First-principles data

1. Ti2WVO8 (Cm): r²SCAN (remark: doubtful: it includes the strain energy of another functional's geometry) mixing enthalpy with respect to Cm Ti3VO8 and Cm W3VO8 -57.20 meV atom⁻¹